Calculated properties

We ran ωB97X-D3(BJ) on the transition state of the gas-phase abstraction Ga(C2H5)3 + CF3 → Ga(CH3CH)(C2H5)2 + CHF3 (doublet path) and found that its C-H distance (breaking bond) is 1.26 Å, its C-H Mayer bond order (breaking bond) is 0.61, its C-H distance (forming bond) is 1.47 Å and its C-H Mayer bond order (forming bond) is 0.39.

When the polar Pca2₁ phase of Hf₀.₅Zr₀.₅O₂ with 6.25 cat.% Ca and compensating vacancies on 3.12% of O sites ((001)-oriented film at -2% epitaxial strain, biaxial, one Hf₁₅Zr₁₅Ca₂O₆₂ special quasirandom structure, uniform switching in which polar layers become spacers and vice versa) is calculated with DFT (r2SCAN) (remark: the same calculation in r2SCAN+rVV10 missed its lab check; real films switch at far lower fields), the intrinsic coercive field from the path's steepest slope (forward) is 8.0 MV/cm and the intrinsic coercive field from the path's steepest slope (backward) is 3.1 MV/cm.

When the abstraction (PhEt)Ru(C4H6) + Br → Ru(cyclo[C(CH₂CH₂)CHCHCHCHCH])(CH₂CHCHCH₂) + HBr in the gas phase (PhEt: ethylbenzene) is calculated with collision-limit rate theory on ωB97M-V//ωB97X-D3(BJ) (remark: not checked against measurements; no saddle was found, and the real rate may be far lower; the pair may be trapped as a complex), the log10 of an upper bound on the rate constant in cm³ molecule⁻¹ s⁻¹ (100 °C, high-pressure limit) is -17.0, the log10 of an upper bound on the rate constant in cm³ molecule⁻¹ s⁻¹ (200 °C, high-pressure limit) is -15.0, the log10 of an upper bound on the rate constant in cm³ molecule⁻¹ s⁻¹ (300 °C, high-pressure limit) is -13.6 and the log10 of an upper bound on the rate constant in cm³ molecule⁻¹ s⁻¹ (400 °C, high-pressure limit) is -12.7.

When Sc/InSe monolayer with one upper-face Se monovacancy (one Sc atom, no substrate) is calculated with rev-vdW-DF2 on r2SCAN+rVV10 geometries (remark: the same calculation in r2SCAN+rVV10 missed its lab check; a lower state that displaces an atom of the sheet isn't counted), the binding energy (at its deepest site, against the free atom, positive if bound) is 3.56 eV and the energy relative to an adatom on the pristine sheet (at its deepest site) is -0.33 eV.